Crystal, Space group, Case, Theory, Remark, Electron work function [eV]
NiPdGe(10-10) surface, P-62m, slab thickness = 5.4 Å, HSE06, -, 4.52
ScSrSb(100) surface, P4/nmm, slab thickness = 11.3 Å, r2SCAN+SOC, -, 3.31
Al2Fe5(10-11) surface, R-3m, slab thickness = 10.2 Å, HSEsol, doubtful, 4.00
PtSi, -, "thin film exposing the (110) face, thickness ~8 Å, Ge replacing the outermost Si atoms", HISS, -, 4.83
Rh4Ir5(001) surface, I4/mmm, slab thickness = 3.8 Å, PBEsol, -, 5.52
GeAs2, -, "Ge(As) (q = 0) defect (site 4 of 4) in a sheet, 48 atoms per supercell", LDA, -, 4.90
Al5AuRu4(110) surface, P4/mmm, slab thickness = 8.6 Å, MS-B86bl, -, 4.68
GaNi4Fe3(100) surface, I4/mmm, slab thickness = 7.1 Å, r2SCAN, -, 4.63